According to PBEsol, CrPt6Sn (P4/mmm) has a net moment of 0.36 μB/atom.
According to RS-DDH, Sr4ZnCdSi4O2S12 (P-4) has a calculated band gap of 5.04 eV.
At the r2SCAN+SOC level, HfPt3 (Pm-3m) (at the lattice parameters of CrPt3) shows a density of states within about 0.2 eV of the Fermi level of 0.053 states/eV per atom.
At the r²SCAN level, B2 IrAl (Pm-3m) (+3% uniaxial strain along [110]) shows a density of 13.36 g/cm³, a mean distance to the nearest neighbour of 2.575 Å, a shortest distance from Ir to its first shell of neighbours of 2.575 Å, a longest distance from Ir to its first shell of neighbours of 2.638 Å and a mean transverse strain of -0.735 %. In experiments on unstrained IrAl (Pm-3m), the density is 13.709 g/cm³ (X-ray).
According to rev-vdW-DF2, Nb2SnSSe5 (P3m1) has a volume of 22.7 Å³/atom.
According to RPA@r2SCAN, SiSe (Fm-3m) has an energy relative to the Cmc21 structure of 474.8 meV/atom.
According to PBEsol, MgBeGe2P4 (I-4) (at the lattice parameters of MgBeSi2P4) has a bulk modulus of 96 GPa.
At the r²SCAN level, SrLaCuS3 (Cmcm) (-1.6% [010] uniaxial strain) shows a longest distance from La to its first shell of neighbours of 2.889 Å and a mean transverse strain of 0.436 %.
At the PBEsol level, CeSeF (P4/nmm) shows a net moment of 0.32 μB/atom.
According to r²SCAN, Au2SnBi (Pmmn) has a lattice constant a of 4.465 Å, a lattice constant b of 5.594 Å, a lattice constant c of 7.797 Å, a density of 12.31 g/cm³ and a mean distance to the nearest neighbour of 2.863 Å.
According to PBEsol, Cs2RhCl4IBr (I4mm) has a volume of 30.1 Å³/atom.
At the r2SCAN+rVV10 level, B2PN (Pm) shows a density of 2.211 g/cm³, a mean distance to the nearest neighbour of 1.554 Å, a lattice constant a of 5.712 Å, a lattice constant b of 7.030 Å, a lattice constant c of 5.714 Å and a β of the conventional cell of 119.3 °.
At the LDA level, MoPt2Se3Te3 (P3m1) shows an energy of formation of -0.20 eV/atom.
According to MS2, Rh8Cu (I4/mmm) (P = 8 GPa) has a density of states within about 0.2 eV of the Fermi level of 1.518 states/eV per atom.
At the HSE06+D3(BJ) level, LaHBrI (P3m1) shows a calculated band gap of 4.32 eV.
According to r²SCAN, V5Ir (Cmmm) has a density of states within about 0.2 eV of the Fermi level of 0.736 states/eV per atom.